Within HSE06 (relaxed in HSE06), an O vacancy holding one H in amorphous InGaZnO4 (cooled at 270 K/ps) (remark: a learned potential made the glass; not checked against measurements; the RPA puts such levels lower in energy; some of its traps are shallow in r2SCAN, and may ionise in a larger cell; leaves out sites that trap nothing; at some sites another trap is over 1 eV lower) is found to have a standard deviation over sites of the transition level (+1/-1, after any downhill hop at each charge) of 0.30 eV.
H_i in a-In-Al-O (In:Al = 2:1) was studied in r2SCAN (remark: a learned potential made the glass; not checked against measurements; the RPA puts such levels lower in energy; some of its traps are shallow in r2SCAN, and may ionise in a larger cell), where its standard deviation over sites of the transition level (+1/-1) equals 0.21 eV and its standard deviation over sites of the transition level (+1/-1, after any downhill hop at each charge) equals 0.20 eV.
Within DD-PBE0, interstitial H in amorphous In-Ga-Zn-O with an In:Ga:Zn atomic ratio of 10:1:1 (remark: a learned potential made the glass; not checked against measurements) is found to have a standard deviation over sites of the transition level (+1/-1, counting only the hydride at -1) of 0.22 eV.
interstitial H in amorphous In-Sn oxide (In:Sn = 9:1) was studied in r2SCAN (remark: a learned potential made the glass; not checked against measurements; the RPA puts such levels lower in energy; some of its traps are shallow in r2SCAN, and may ionise in a larger cell), where its standard deviation over sites of the transition level (+1/-1) equals 0.26 eV and its standard deviation over sites of the transition level (+1/-1, after any downhill hop at each charge) equals 0.26 eV.